Simulation summary

With r2SCAN+rVV10//rev-vdW-DF2, we obtain for the reaction Rh(C2H4)2(acac)* → Rh(C2H4)2* + acac* on Rh(111) precovered with 15.9 Zn per nm² (1.57 nm² cell, acac: acetylacetonate) (remark: the same calculation in rev-vdW-DF2 missed its lab check on clean surfaces' barriers; DFT didn't follow the whole path; the slab's lower magnetic state isn't used) an activation energy from the adsorbed reactant of 0.43 eV and an ETS − E(gas-phase reactant) of -0.58 eV.
With rev-vdW-DF2, we obtain for the surface reaction SiH₂OH_ads → SiH₂_ads + OH_ads on Mo₅Si₃(110), Si termination (remark: this method missed its lab check) an activation energy from the adsorbed reactant of 0.86 eV.
Calculations on Al(CH₃)₂Cl(ads) → Al(CH₃)Cl(ads) + CH₃(ads) on RuAl(100) (Al termination, F precoverage 13.0 nm⁻²) (lateral cell area: 1.07 nm²) with rev-vdW-DF2 (remark: this method missed its lab check on clean surfaces' barriers; the surface itself rearranges; the layer rearranges into a higher form than its reference, and a lower one may exist; an adsorbed state may be short-lived; the barrier may be too high, as the path starts above the reactants' lowest state) yield an activation energy from the adsorbed reactant of 0.85 eV.
With rev-vdW-DF2, we obtain for the reaction N2O* → N2* + O* on Mo(110) precovered with 2.3 acac per nm² (1.75 nm² cell, acac: acetylacetonate) (remark: this method missed its lab check on clean surfaces' barriers; the layer rearranges into a higher form than its reference, and a lower one may exist; an adsorbed state may be short-lived; it may split as it lands; the layer has a lower arrangement that the search missed) an activation energy from the adsorbed reactant of 0.03 eV.
Calculations on adsorbed CH₃CH(CH₃)OH → adsorbed CH₃C(CH₃)OH + adsorbed H on Ru(0001) bearing 1.9 adsorbed chd per nm² (1.59 nm² cell, chd: 1,3-cyclohexadiene) with r2SCAN+rVV10//rev-vdW-DF2 (remark: the same calculation in rev-vdW-DF2 missed its lab check on clean surfaces' barriers) yield an activation energy from the adsorbed reactant of 0.76 eV.
Calculations on dissociation of adsorbed Al(CH₃CH(CH₂)CH₃)(CH₃O) into adsorbed Al(CH₃O) and adsorbed CH₃CH(CH₂)CH₃ on Al-terminated D023-ZrAl₃(110) with optB88-vdW//rev-vdW-DF2 (remark: the same calculation in rev-vdW-DF2 missed its lab check) yield an activation energy from the adsorbed reactant of 0.95 eV.
Calculations on the reaction Ir(MeCp)(chd)* → Ir(MeCp)* + chd* on Ir(211) (chd: 1,3-cyclohexadiene) with r2SCAN+rVV10//rev-vdW-DF2 (remark: the same calculation in rev-vdW-DF2 missed its lab check; an adsorbate's ring lies on the surface, and has nearly left its metal; DFT didn't follow the whole path; an earlier saddle may be higher) yield an activation energy from the adsorbed reactant of 0.49 eV.
With r2SCAN+rVV10//rev-vdW-DF2, we obtain for the reaction Ti(N(CH3)2)Cl2* → Ti(N(CH3)2)Cl* + Cl* on Si-terminated C49-TiSi2(021) (axes a < c < b) (remark: the same calculation in rev-vdW-DF2 missed its lab check) an activation energy from the adsorbed reactant of 0.13 eV.
With RPBE//rev-vdW-DF2, we obtain for C₂H₂* dissociation into CHC* + H* on ScSi(010) (Sc/Si termination, c < a < b setting) an activation energy from the adsorbed reactant of 0.95 eV and an ETS − E(gas-phase reactant) of -0.45 eV.
With rev-vdW-DF2, we obtain for the surface reaction Al(C₂H₅)₂Cl_ads → Al(C₂H₅)Cl_ads + C₂H₅_ads on NiAl(100), Al termination (remark: this method missed its lab check) an activation energy from the adsorbed reactant of 0.17 eV and an ETS − E(gas-phase reactant) of -1.92 eV.
Calculations on the SiH₃Cl* → SiH₃* + Cl* step on Co/Si-terminated CoSi(100) carrying 0.6 preadsorbed 1,4-diisopropyl-1,4-diazabutadiene (iPr-dad) ligands per nm² (1.56 nm² cell, iPr-dad: 1,4-diisopropyl-1,4-diazabutadiene) with rev-vdW-DF2 (remark: this method missed its lab check on clean surfaces' barriers; it may split as it lands) yield an activation energy from the adsorbed reactant of 0.38 eV.